Computed values

DFT (r2SCAN) run on Mg3PtGa3Si2 (P-62m) finished: colour CIELAB (L*) = 81, colour CIELAB (a*) = 5, colour CIELAB (b*) = 0.00, colour CIELAB (C*) = 5
r2SCAN+rVV10 run on TlPuCl6 (R-3) finished: electron density of states mass = 28 m_e, effective density of conduction states at 300 K = 3.8e+21 per cm³, distance to the next conduction band of its spin = 0.12 eV, distance to the conduction bottom of the other spin = 0.58 eV, hole mass = 5.1 m_e, hole density of states mass = 6.3 m_e
DFT (r2SCAN) run on Ni2Zn3 (P4/mmm) finished: plasma frequency = 5.35 eV, rms Fermi velocity = 5.52 ×10⁵ m/s, resistivity times mean free path = 10.4 ×10⁻¹⁶ Ω m², lowest plasma frequency = 4.73 eV, highest plasma frequency = 5.63 eV, resistivity times mean free path along best axis = 8.93 ×10⁻¹⁶ Ω m²
r2SCAN+rVV10 run on InCl5 (P2/m) finished: hole density of states mass = 17 m_e, effective density of valence states at 300 K = 1.7e+21 per cm³, distance to the next valence band = 0.00 eV
r2SCAN+U run on Ti3NbO8 (C2/m) finished: bulk over shear modulus = 2.07, longitudinal sound speed = 8.94 km/s, transverse sound speed = 4.84 km/s, mean sound speed = 5.40 km/s, Debye temperature = 726 K, minimum lattice thermal conductivity = 2.1 W/(m K)
DFT (r2SCAN) run on CaMg3Cu2 (P6/mmm) finished: mean Bader charge (Ca) = 1.37 e, mean Bader charge (Mg) = 1.21 e, mean Bader charge (Cu) = -2.51 e
r2SCAN+rVV10 run on AlH5C6OCl2 (P-1) finished: elastic constant (C45) = -1.1 GPa, elastic constant (C46) = 0.4 GPa, elastic constant (C56) = -1.5 GPa
r2SCAN+U shifted to the HSE06 gap run on NiSn(SO4)2 (C2/m) finished: refractive index at long wavelengths = 1.80, electronic permittivity = 3.23, refractive index at 589 nm = 1.83, birefringence at long wavelengths = 0.038, birefringence at 589 nm = 0.037, Abbe number = 38